Calculations on thortveitite-type Ge2In2O7 (space group C2/m) with LDA yield an enthalpy of formation of -1.84 eV per atom.